First-principles data

compound, symmetry, case, functional, remark, result, experiment
Cu2CoIrS4, No. 6, -, TASK, doubtful, hole mass (harmonic mean over directions) 1.328 m_e, -
RbGeO6I, P312, "(11-20) surface, 10.1 Å film", hybrid DFT (HSE06), -, surface energy 0.8 J/m², -
Hf2ZrAgN, No. 123, "neutral interstitial boron, 30-atom cell, from the pure elements", vdW-DF, doubtful: it includes the strain energy of another functional's geometry, formation energy 0.0 eV, -
CuAu2Te4(001) surface, No. 12, 12.1 Å film, hybrid DFT (HSE06), -, calculated band gap 0.0 eV, -
Y6Ga2Al, P-62m, "neutral Al-on-Y antisite (11-fold site), 27-atom cell", DFT (PBEsol), -, density of states within about 0.4 eV of the Fermi level 1.120 states/eV per atom, -
Rh2Pt(001) surface, No. 139, 11.5 Å film, hybrid DFT (HSE06), -, work function 5.3 eV, -
MnFe2Co4Pd2, No. 156, -, DFT (PBEsol), -, density of states within about 0.4 eV of the Fermi level 1.299 states/eV per atom; spin polarisation near the Fermi level -31.51 %; largest spin moment on one atom 2.655 μB, -
cubic dicalcium stannide(110) surface, -, 10.6 Å film, hybrid DFT (HSE06), -, calculated band gap 1.0 eV, "bulk Ca2Sn (Pnma): band gap 0.9 eV (298 K, from conductivity slope or optical absorption edge, not stated which)"